[BEEF-vdW] CoZrSi in Pnma, #62, tantalum atom occupying a zirconium lattice site, 1 in 8: mean density of states in a window of roughly ±0.4 eV centred on E_F = 0.708 states/eV per atom
[DFT (LDA)] InAg₃Mg₄ in P4/mmm, #123, cadmium atom occupying an indium lattice site, 1 in 4 (remark: doubtful): mean density of states in a window of roughly ±0.4 eV centred on E_F = 0.252 states/eV per atom
[DFT-PBEsol] Au₆Sr₂Ge₃ in P31m, #157, silver atom occupying a gold lattice site (3-fold site), 1 in 18: mean density of states in a window of roughly ±0.4 eV centred on E_F = 0.371 states/eV per atom
[AM05] MnCo2Sn in Fm-3m, Bi substituting for Sn, 1 in 8: mean density of states in a window of roughly ±0.4 eV centred on E_F = 0.485 states/eV per atom, spin polarization near the Fermi level = 31.67 %, maximum local spin moment = 3.203 μ_B
[vdW-DF2] VNb₇ in I4/mmm, #139, neutral missing niobium atom (next to 13 Nb and 1 V), 32-atom cell: mean density of states in a window of roughly ±0.4 eV centred on E_F = 1.436 states/eV per atom
[r2SCAN+SOC] In₃RhLa₃Si₂ in P31m, #157: mean density of states in a window of roughly ±0.4 eV centred on E_F = 0.395 states/eV per atom
[rVV10] Ta5As2P3 in P-6m2: mean density of states in a window of roughly ±0.4 eV centred on E_F = 0.183 states/eV per atom
[rVV10] Sn₃Zr₂S₃Se₇ in Cm, #8: mean density of states in a window of roughly ±0.4 eV centred on E_F = 0.278 states/eV per atom
[DFT-HSE06] ZnZrHfMg in P4mm, #99: mean density of states in a window of roughly ±0.4 eV centred on E_F = 0.549 states/eV per atom
[optB86b-vdW] AuRhV₃ in I4mm, #107, silver atom occupying a rhodium lattice site, 1 in 5: mean density of states in a window of roughly ±0.4 eV centred on E_F = 0.905 states/eV per atom
[BEEF-vdW] Cu2GaAl3 in P-4m2, Au substituting for Cu, 1 in 8: mean density of states in a window of roughly ±0.4 eV centred on E_F = 0.305 states/eV per atom
[HISS] Cu₃La₄S₄O₄ in Fmm2, #42: mean density of states in a window of roughly ±0.4 eV centred on E_F = 0.322 states/eV per atom